PBEsol predicts that Mn<sub>2</sub>Fe<sub>2</sub>CoNi<sub>3</sub> (space group P4mm, #99) (under 20 GPa) has a calculated energy band gap of 0.0 eV.
PET-MAD-S 1.6 (machine-learned potential) predicts that LiMgC<sub>12</sub> (space group P6/mmm, #191) (remark: without LO-TO splitting) has a highest phonon wavenumber at q = 0 (without LO–TO splitting) of 1276 cm^-1.